Computed values

With HSE06-D3(BJ)//r²SCAN+rVV10 with a CCSD(T) cluster correction, we obtain for the etch step (*Si)3Si(CH3) + HF(g) + HF(g) → (*Si)2SiF(CH3) + *SiH + HF(g) (HF breaking the Si-Si back bond, with a second HF as the proton's relay) on CH3-terminated Si(111) (one CH3 per top-layer Si) (1.15 nm² surface cell) (remark: not checked against measurements; a better way to the gas may need less) a desorption energy of the gas-phase product of 0.25 eV.
With RPBE//r²SCAN+rVV10, we obtain for the etch step (*O)3Si(OH) + HF(g) + NH3(g) → (*O)2SiF(OH) + *OH + NH3(g) (HF breaking the Si-O back bond, with NH3 as the proton's relay) on α-quartz SiO2(10-10) with 7.6 vicinal silanols per nm² (1.31 nm² cell) (remark: not checked against measurements; a better way to the gas may need less) a desorption energy of the gas-phase product of 0.08 eV.
Calculations on the etch step (*Ge)2(*SiH)GeH + Cl(g) → (*Ge)2(*SiH)Ge• + HCl(g) (Cl• taking H) on Si0.5Ge0.5(100)-(2×1), with one H on each dimer atom (1.22 nm² cell) with rev-vdW-DF2//r²SCAN+rVV10 (remark: not checked against measurements; one random arrangement of the alloy) yield a desorption energy of the gas-phase product of 0.23 eV.